First-principles data

formula & space group & method & result \\
\hline
SrLa$_5$In$_4$ & P4/mmm & PBEsol & softest optical mode frequency at q = 0 (negative if unstable) 29.72 cm^-1 \\
Na$_2$CrO$_4$ & I-42m & PET-OMat-S (machine-learned potential) & softest optical mode frequency at q = 0 (negative if unstable) 88.25 cm^-1 \\
HfAgZn & P-62m & MACE-MPA-0 (machine-learned potential) & softest optical mode frequency at q = 0 (negative if unstable) 44.42 cm^-1 \\
TaGaOCl4 & C2 & rVV10 & softest optical mode frequency at q = 0 (negative if unstable) 14.88 cm^-1 \\
CrSi2-type NbGe$_2$ & - & PET-MAD-S 1.6 (machine-learned potential) & softest optical mode frequency at q = 0 (negative if unstable) 121.7 cm^-1 \\
W$_4$MoS$_6$Te$_4$ & Cm & PET-MAD-S 1.6+D3(BJ) (machine-learned potential) & softest optical mode frequency at q = 0 (negative if unstable) 48.30 cm^-1 \\
Ru$_3$Ir$_3$Co & R3m & PBEsol & softest optical mode frequency at q = 0 (negative if unstable) 62.03 cm^-1 \\
Sc$_2$Ni$_3$Zn & P6$_3$/mmc & PET-OMat-S (machine-learned potential) & softest optical mode frequency at q = 0 (negative if unstable) 81.00 cm^-1 \\
Cs2LiIrBr6 & P-3m1 & PBEsol & softest optical mode frequency at q = 0 (negative if unstable) 39.14 cm^-1; orientationally averaged electronic relative permittivity ε$_r$,∞ 3.710; static refractive index n(0) averaged over directions 1.926 \\
Co$_3$PdNi$_3$ & I4mm & EAM (force field) & softest optical mode frequency at q = 0 (negative if unstable) 81.33 cm^-1 \\
Nb$_2$CuC MAX phase & - & PBEsol & softest optical mode frequency at q = 0 (negative if unstable) 50.67 cm^-1 \\
Sc$_6$PAs$_5$ & C2/m & PET-OMat-S (machine-learned potential) & softest optical mode frequency at q = 0 (negative if unstable) 118.5 cm^-1 \\
Mg$_2$Pd$_4$AuBi & R-3m & PBEsol & softest optical mode frequency at q = 0 (negative if unstable) 43.58 cm^-1 \\
Y$_6$Ru$_5$Ag & Immm & PBEsol & softest optical mode frequency at q = 0 (negative if unstable) 81.03 cm^-1 \\
Ca$_3$PdIn$_3$Sn$_2$ & P-62m & SevenNet-l3i5 (machine-learned potential) & softest optical mode frequency at q = 0 (negative if unstable) 44.51 cm^-1 \\
Mg3Pd3Ga2 & Cmcm & PBEsol & softest optical mode frequency at q = 0 (negative if unstable) 29.25 cm^-1 \\